Computed values

| compound | space group | system | functional | remark | result |
|---|---|---|---|---|---|
| GaN | P63mc | Si on N's site at the extrinsic stacking fault on (0001), charge -1 | r²SCAN | not checked against measurements | dopant segregation energy at the site closest to the fault plane, taken from the side of the polar fault with the lower dopant energy, negative values meaning segregation is favored -0.032 eV; minimum segregation energy over sites near the planar fault, for the side of the polar fault on which the defect has the lower energy, negative if bound to the fault -0.063 eV |
| the aqueous reaction Si(OH)(NH2)3 + H2O → NH3 + Si(OH)2(NH2)2 | - | undissociated molecules at 1 mol/L in pure water, no explicit solvent | PBE0-D3(BJ)/SMD//B3LYP-D4 | checked against only a few measurements | ΔG at 25 °C -48.2 kJ mol⁻¹ |
| stack of two identically oriented WS2 monolayers gliding from the AbA BcB to the AbA CaC arrangement | - | under a vertical pressure of 8 GPa, sites lettered from the bottom, anions in capitals | optB86b-vdW | the same calculation in r2SCAN+rVV10 missed its lab check; sensitive to the choice of valence shells | shear DW width (FK model) 2.16 nm |
| antipolar orthorhombic (Pbca) ZrO2 with Y on 6.25% of the cation sites and compensating vacancies on 1.56% of the O sites, with the dopants filling adjacent cation planes in turn, normal to the polar phase's b axis | - | stress-free, Zr30Y2O63 cell | r²SCAN+rVV10 | - | effective coordination of Y atoms 6.4; average length of bonds to Y 2.262 Å; effective coordination of Zr atoms 6.7; average length of bonds to Zr 2.147 Å; effective coordination of O atoms 3.4; average length of bonds to O 2.149 Å |
| sp²-bonded amorphous BN | - | one Xe atom, at one cell's lowest site, centred 2.71 Å from the nearest atom of the undisturbed glass, closest contact Xe to N 3.07 Å | PBE0-D3(BJ) on r²SCAN+rVV10 geometries | not checked against measurements; the glass is a bond-switching model | incorporation energy E_inc (free-gas reference, negative means bound) 0.70 eV |
| alpha-Al2O3 | - | substitutional iron impurity at the aluminum site, charge +2, spin 3/2, about C3 symmetry, nucleus: O with 1 Fe at 1.80 Å and 3 Al at 1.93 to 2.13 Å, 1.8 Å from the atom with the most spin, mean of 3 alike | HSE06 | - | ¹⁷O A-tensor eigenvalue of smallest magnitude 6.79 MHz; ¹⁷O principal hyperfine coupling constant (middle by magnitude) -9.40 MHz; ¹⁷O A-tensor eigenvalue of largest magnitude -17.6 MHz; core correction A1c to the ¹⁷O Fermi-contact hyperfine coupling 3.70 MHz |
| an O vacancy in amorphous In-Ga oxide (In:Ga = 1:5) | - | 180-atom sample no. 6 | DD-PBE0 + transition-state theory with r²SCAN prefactors | a learned potential made the glass; not checked against measurements; corrected for the glass's own relaxation | lg(D / cm² s⁻¹) at 100 °C for q = +2 -27.3; lg(D / cm² s⁻¹) at 200 °C for q = +2 -21.7; lg(D / cm² s⁻¹) at 300 °C for q = +2 -18.0; lg(D / cm² s⁻¹) at 400 °C for q = +2 -15.5 |
| Mo | Im-3m, No. 229 | Au on Mo's site at the 1/2⟨111⟩ edge dislocation, Burgers vector 1/2⟨111⟩, line along ⟨112⟩, glide plane (110), one defect per 7.7 Å of line | r²SCAN on PBEsol geometries | this method missed its lab check in other metals | binding energy to the dislocation (positive = attractive) 1.09 eV |
| 3C-SiC (F-43m) with Sb on 6.25% of the Si sites (3.0×10²¹ cm⁻³) | - | periodic array of neutral dopants, at the undoped r2SCAN lattice, no spin-orbit coupling | LAK on r²SCAN geometries | not checked against measurements | EF − E_CBM of the pure host at equal electron concentration with a homogeneous compensating background charge 0.952 eV |
| the gas-phase dissociation SnCl2(NMe3)⁺ → SnCl(NMe3)⁺ + Cl | - | - | ωB97M-V//ωB97X-D3(BJ) | not checked against measurements | 0 K dissociation energy 1.76 eV |
| gaseous RhMe | - | name: methylrhodium | CCSD(T)//ωB97X-D3(BJ) | not checked against measurements; a ground state's spin is unsure; spin-contaminated | vertical ionization potential 7.94 eV; adiabatic IE 7.86 eV; electron affinity at the fixed neutral geometry 0.94 eV; electron affinity E(optimized neutral) − E(optimized anion) 0.97 eV |
| monoclinic HfO2 | - | vacancy on Hf's site, charge -4, no free-carrier scattering, 1e20 defects/cm³, 300 K, relaxation-time approximation | HSE06 (partly with r²SCAN force constants) + T-matrix and Boltzmann transport | the same calculation in r2SCAN missed its lab check on dopants that give free carriers; the defect's scattering is probably a little low; the change in the bonds probably reaches beyond the atoms calculated; the host's anharmonic force constants fit less well than usual; a lower structure may have been missed; this charge state may not be the stable one | phonon frequency at 50% thermal conductivity accumulation 2.0 THz; Λph at 50% cumulative κph 26 nm |
| free-standing (100) slab of antipolar orthorhombic (Pbca) Hf0.5Zr0.5O2 with 6 cation layers | - | indexed on a 10.0 × 5.2 × 5.1 Å cell, Hf and Zr in alternate planes, at -1.5% biaxial strain, bare | one-shot HSE06 on r²SCAN+rVV10 orbitals and geometries | this method missed its lab check; the k-mesh can miss a band edge | E_vac − E_VBM(bulk) on the side with the higher vacuum level 8.79 eV; ionisation energy I from bulk Ev at the face with lower E_vac 8.47 eV |
| interstitial Rh in amorphous Ni60Nb40 | - | relaxed from the largest voids, mean over sites | RPBE on r²SCAN geometries | not checked against measurements; a learned potential made the glass; other atoms move most in some hops | transition-state solution energy for the easiest hop, relative to bulk rhodium 0.94 eV |
| amorphous InGaZnO4 | - | In atom (bonded to 6 O at 2.04 to 2.45 Å), defect-free, quenched sample 4 | LAK on r²SCAN geometries | such values missed their lab check, which had only other elements; a learned potential made the glass | nuclear quadrupole interaction constant C_Q(¹¹⁵In) 73 MHz |
| gaseous As4 | - | name: tetraarsenic | ωB97X-D3(BJ) | - | arsenic–arsenic bond length 2.392 Å |
| AlRu | Pm-3m, No. 221 | vacancy-assisted magnesium migration, on Ru's site, paired with a vacancy of Ru | r²SCAN | not checked against measurements; an upper bound; activation energies built on it missed their lab check | migration barrier in all three dimensions 2.30 eV; peak energy of the highest impurity–vacancy exchange step, measured from the most strongly bound impurity–vacancy pair 1.63 eV |
| quartz (SiO2) | P3_221, No. 154 | substitutional aluminum impurity at the silicon site complexed with a substitutional fluorine impurity at the oxygen site, charge +1, spin 1/2, about C1 symmetry, nucleus: F with 1 Si at 1.68 Å and 1 Al at 1.81 Å, part of the defect, 2.77 Å from the atom with the most spin | HSE06 | HSE06, which gave the structure, may spread the hole too far; in a test radical the isotropic part was over 25% off the all-electron value | ¹⁹F principal hyperfine coupling constant (smallest in magnitude) -7.87 MHz; intermediate-magnitude principal value of the ¹⁹F hyperfine tensor -10.7 MHz; largest-magnitude ¹⁹F HFC tensor principal component -13.0 MHz; core-polarisation correction to a_iso(¹⁹F) 0.33 MHz |
| few-layer MoSe2 (N = 3) with an AbA-BcB-CaC stacking pattern | - | sites lettered from the bottom, anions in capitals, doped by two symmetric gates, carriers at 300 K, atoms held fixed | LDA | not checked against measurements | fraction of carriers in layer 1 from the bottom at a hole density of 3×10¹³ cm⁻² 0.16; fraction of carriers in layer 2 from the bottom at a hole density of 3×10¹³ cm⁻² 0.55; fraction of carriers in layer 3 from the bottom at a hole density of 3×10¹³ cm⁻² 0.30; fraction of carriers in layer 1 from the bottom at a hole density of 1×10¹³ cm⁻² 0.14; fraction of carriers in layer 2 from the bottom at a hole density of 1×10¹³ cm⁻² 0.57; fraction of carriers in layer 3 from the bottom at a hole density of 1×10¹³ cm⁻² 0.30 |
| Ge–O bond cleavage in Ge(OH)3-OGeH3 (a cluster model of GeO2) by HF together with H3O⁺ in aqueous solution | - | 3 further explicit waters, etchant at 1 mol/L, its parts already together, associative path | LC-ωPBE-D3(BJ)/SMD//B3LYP-D4 | this method missed its lab check | Gibbs free energy barrier at 25 °C (largest rise from the reactants or any preceding minimum) 41.8 kJ mol⁻¹; log10 of the per-bond transition state theory rate in s⁻¹ at 25 °C with 1 M preformed etchant complex 5.5 |
| C2H4* dissociation to CH2CH* + H* on CH3C/Ir(111) with 3.9 CH3C species/nm² | - | 1.03 nm² cell | r²SCAN+rVV10//rev-vdW-DF2 | the same calculation in rev-vdW-DF2 missed its lab check on clean surfaces' barriers; any barrier to entering the layer is left out | transition-state energy referenced to the vapor-phase reactant -0.94 eV |
| amorphous oxide of In and Ga in the atomic ratio 1:2 | - | Ga atom (bonded to 5 O; to 6 O without the defect; 2.42 Å from the defect) at an O vacancy holding one H (charge +1; as H on metal; the missing O was bonded to 1 In and 3 Ga; nearest metals Ga at 2.1 Å, Ga at 2.1 Å, In at 2.2 Å, Ga at 2.4 Å and Ga at 3.2 Å) | LAK on r²SCAN geometries | such values missed their lab check; a learned potential made the glass | NQCC C_Q for Ga-71 -19.7 MHz |
| cubic GaAs | - | interstitial fluorine atom, charge -1, no free-carrier scattering, 1e20 defects/cm³, 300 K, relaxation-time approximation | PBEsol (partly with r²SCAN force constants) + T-matrix and Boltzmann transport | the same calculation in r2SCAN missed its lab check on dopants that give free carriers; the defect's scattering is probably a little low | phonon frequency at 50% thermal conductivity accumulation 1.6 THz; Λph at 50% cumulative κph 110 nm |
| elementary step CH2C(C)CCHCHC(C)CCHO* + * → CCHCHC(C)CCHO* + CH2CC* on Ru(0001) | - | - | harmonic transition-state theory on rev-vdW-DF2 | this method missed its lab check on barriers | decadic logarithm of the forward rate coefficient in s⁻¹ at 200 °C 6.1; decadic logarithm of the forward rate coefficient in s⁻¹ at 300 °C 7.4; decadic logarithm of the forward rate coefficient in s⁻¹ at 400 °C 8.4; common logarithm of the rate constant of the back reaction in s⁻¹ per site, at 300 °C and unit coverages 3.8 |
| H2S/β-Ga2O3(010) (clean surface) | - | coverage 0.73 per nm², reacted: split into SH (on Ga) and H (on O), 1 S-H bond opened | HSE06-D3//r²SCAN+rVV10 | not checked against measurements; the surface is metastable, as it has a lower form; other products may be lower | adsorption energy with surface reaction, referenced to the gas-phase molecule (exothermic negative) -2.82 eV |
| amorphous Si3N4, surface groups: 4.3 NH2/nm² + 4.3 NH/nm² | - | reaction N-H* + Ru(tmm)(CO)3 → N-Ru(CO)3(tmm·H)* (Ru(tmm)(CO)3 = tricarbonyl(trimethylenemethane)ruthenium) at a full inhibitor layer of hexafluoroacetylacetone (enol) (bound by Hhfac + NH2* → C5HO2F6* + NH3; 1.7 per nm²), 1.16 nm² cell, gas at 10 Pa | transition-state theory on optB88-vdW//r²SCAN+rVV10 | not checked against measurements; from a constrained structure, not a true saddle; its edge-sharing tetrahedra may be unusually reactive; one patch of a glass that a learned potential made; the slab has a lower form; with estimated vibrations | log10[k(250 °C)/s⁻¹] for the adsorbed precursor state reacting -13.0 |
| reaction 3 Al(CH3)3(g) + NiCl2(g) → NiAl(s) + 2 Al(CH3)2Cl(g) + 5 CH3(g) | - | - | CCSD(T) with measured sublimation enthalpies and rev-vdW-DF2's formation energy of the solid | - | reaction enthalpy at 298 K 3.35 eV |
| cubic BAs | F-43m, No. 216 | substitutional copper impurity at the boron site, charge -2, no free-carrier scattering | PBEsol (partly with r²SCAN force constants) + T-matrix and Boltzmann transport | the same calculation in r2SCAN missed its lab check on dopants that give free carriers | phononic thermal conductivity at room temperature with 1 × 10¹⁷ defects per cubic centimeter 1230 W m-1 K-1; lattice thermal conductivity (LTC) with 1 × 10^18 defects/cm^3 at room temperature 1050 W m-1 K-1; lattice thermal conductivity κl (300 K, 1e19 defects/cm³) 506 W m-1 K-1; lattice thermal conductivity κL (300 K, 1e20 defects/cm³) 146 W m-1 K-1; phonon thermal conductivity at room temperature and a defect density of 1 × 10²¹ cm⁻³ 50.9 W m-1 K-1 |
| reaction MoH2Cp2* + H* → MoHCp2* + H2* on Si-terminated Mo3Si(110) | - | - | harmonic transition-state theory on RPBE//rev-vdW-DF2 | - | lg(kf/s⁻¹) at 200 °C, site-normalised, unit coverages 11.7; lg(kf/s⁻¹) at 300 °C, site-normalised, unit coverages 12.0; lg(kf/s⁻¹) at 400 °C, site-normalised, unit coverages 12.3; common logarithm of the rate constant of the back reaction in s⁻¹ per site, at 300 °C and unit coverages 9.3 |
| In-doped wurtzite Ga0.75Sc0.25N with In on 8.33% of cation sites | - | stress-free, one quasi-random Ga32Sc12In4N48 cell, uniform polarization reversal through the layered hexagonal structure | r²SCAN+rVV10 | this method missed its lab check; real films switch at far lower fields | ideal coercive field from the steepest point of the switching energy profile, forward 24.4 MV/cm; Ec,int from the path's maximum slope, backward direction 24.1 MV/cm |
| reaction CH2C* → CH2* + C* on Si-terminated HfSi(210) (axes b < c < a) | - | - | harmonic transition-state theory on r²SCAN+rVV10//rev-vdW-DF2 | the same calculation in rev-vdW-DF2 missed its lab check on barriers; the surface itself rearranges | common logarithm of the rate constant of the back reaction in s⁻¹ per site, at 300 °C and unit coverages 1.4 |
| hydroxylated m-ZrO2(-111), bridging OH coverage 4.5 nm⁻² | - | inhibitor layer of butylphosphonic acid (bound by BuPO3H2 + OH* → PC4H10O3* + H2O), 1.33 nm² cell | HSE06-D3(BJ)//r²SCAN+rVV10 | r2SCAN+rVV10 missed its lab check on layers' densities and losses | number of molecules per unit area at saturation (until sites run out or further molecules gain over 1.0 eV less than the first) 4.5 molecules per nm² |